Q: What does r2SCAN give for MgHgZn2Se4 (P3m1)?
A: The volume is 25.2 Å³/atom.

Q: What does r2SCAN give for CdBe2Zn2Se5 (R3m, No. 160)?
A: The volume is 21.6 Å³/atom.

Q: What does AM05 give for 2H-YCuO2 ([11-20]–[1-100] shear strain: +2.4%)?
A: The energy relative to the unstrained cell is 1.627 meV/atom and the shear stress is 1.413 GPa.

Task: estimate the r2SCAN+D3(BJ) result for PtNO2F6 (Cmmm, No. 65) (remark: without LO-TO splitting).
Answer: highest zone-center phonon frequency 2446 cm-1

Task: estimate the HSE06 result for Cs2LaBiS4 (P2/m, No. 10).
Answer: calculated band gap 2.57 eV

Task: estimate the optB88-vdW result for ordered SnS0.5Se1.25Te0.25 (P3m1, No. 156).
Answer: density of states within about 0.4 eV of the Fermi level 0.181 states/eV per atom

Task: estimate the PBEsol result for Lu3Cu2AgO6 (C2/m, No. 12).
Answer: mean electronic relative permittivity 5.305 and long-wavelength refractive index (mean over directions) 2.303

Q: What does PBEsol0+SOC give for ordered MgS0.5Te0.5 (P3m1, No. 156)?
A: The calculated smallest direct gap is 2.598 eV.